Computed values

Compound  System  Functional  Remark  Result
CH3CH2I adsorbed on Ru(0001) precovered with 4.9 C2H5 per nm²  1.02 nm² cell  rev-vdW-DF2  this method missed its lab check on clean surfaces; the layer has a lower arrangement that the search missed; the search may have missed a lower arrangement of the layer  E<sub>ads</sub> (negative if bound) -0.84 eV; change in adsorption energy relative to the clean surface (positive = weaker binding) 0.59 eV
a-In–Ga–Zn–O with cation ratio In:Ga:Zn = 4:1:1  Ga atom (with a share of the trapped electrons; neighbours O at 1.91, 1.92 and 1.95 Å; nearest metal In at 2.82 Å; 2.52 Å from the defect) at an O vacancy holding one H (charge -1; as H on metal; the missing O was bonded to 2 In, 1 Ga and 1 Zn; nearest metals Zn at 2.0 Å, In at 2.2 Å, In at 2.3 Å, Ga at 2.5 Å and Ga at 3.3 Å)  LAK ΔSCF on r2SCAN geometries  not checked against measurements; a learned potential made the glass; it may ionize in a larger cell; metals trap two of the electrons, and in HSE06 such forms are almost never as stable as charge +1; without the cell's charged background, about 0.2 eV higher per unit of positive charge  Ga 2p core-level shift (CLS) from the mean Ga binding energy in the pristine film -0.61 eV